First-principles data

Q: What does PBEsol ΔSCF on r²SCAN+rVV10 geometries give for a surface Ru atom (bonded to H and 9 Ru, and to C of the adsorbate; 0.1 Å above the adsorbate-free surface's top heavy atom) beside reacted Hf(MeCp)2Me(OMe) (split into C13H17HfO (on Ru) and CH3 (on Ru)) on bare Ru(0001) slab (adsorbate coverage of 0.63 per nm²) (remark: its lab check passed, but had no case like this; other products may be lower)?
A: The binding energy Eb of the ruthenium 3d5/2 level with respect to the Fermi energy after calibration to one experimental line is 279.71 eV and the XPS chemical shift of Ru 3d5/2 from the substrate component is -0.29 eV.